Computed values

DFT-HSE06 predicts that a regular Si-Si bond with added H near the interface of SiO2 on relaxed Si0.5Ge0.5(001) (z = 0.7 Å into Si0.5Ge0.5, with z = 0 at interface 2) (remark: one site in one model; a metastable level; the passivant doesn't stay bonded at the defect; this method missed its lab check) has a 0/-1 trap level above the Si0.5Ge0.5 valence band edge of 0.50 eV.